Q: What does transition-state theory on ωB97M-V//r2SCAN+rVV10 give for the reaction C2H5* + H2O → C2H6O + H* at a full inhibitor layer of iodoethane (bound by EtI → C2H5* + I*; 1.7 per nm²) on a-HfO₂ with an OH site density of 6.7 sites/nm² (1.19 nm² supercell, gas pressure 10 Pa) (remark: r2SCAN+rVV10 missed its lab check on layers' densities and losses; one patch of a glass that a learned potential made; other bonds change too)?
A: The log10 of the net rate per site in s⁻¹ at 150 °C, ignoring competing reactions is -16.0, the log10 of the net rate per site in s⁻¹ at 250 °C, ignoring competing reactions is -12.8, the log10 of the net rate per site in s⁻¹ at 350 °C, ignoring competing reactions is -10.6 and the log10 of the net rate per site in s⁻¹ at 450 °C, ignoring competing reactions is -9.0.